Computed values

When the H_O defect (site 2 of 6) in NbO₅Ta (P2/m, #10) (1 out of 20) is calculated with r²SCANh, the calculated largest gap near E_F is 3.311 eV, the calculated HOMO-LUMO energy gap ΔE_HL is 0.799 eV, the net μ_spin per cell is 1 Bohr magnetons and the highest spin moment of any atom is 0.131 Bohr magnetons. When the C_N defect in zinc-blende BN (1 out of 27) is calculated with PBEsol (remark: doubtful: the moment doesn't fit the electron count, so bands are partly filled on this k-mesh), the calculated largest gap near E_F is 3.904 eV and the calculated HOMO-LUMO energy gap ΔE_HL is 0.000 eV. Experimentally, undoped BN (cubic, F-43m) has a band gap of 6.1 eV.